First-principles data

Task: estimate the HSE06 without dispersion (on r2SCAN+rVV10's structures) result for BiSbS3 in R3m (scheme: MBD-FI, parts: layers).
Answer: HSE06 exfoliation energy without dispersion correction -2.1 meV/Å²